Calculated properties

Task: estimate the DFT (LDA) result for monoclinic IrSeSi (P21/c, #14) (remark: doubtful: it includes the strain energy of another functional's geometry).
Answer: E_form -0.58 eV atom⁻¹

Q: What does SG4 give for monoclinic ordered MoGe0.5Si1.5 (C2, #5) (remark: doubtful: it includes the strain energy of another functional's geometry)?
A: The E_form is -0.49 eV atom⁻¹.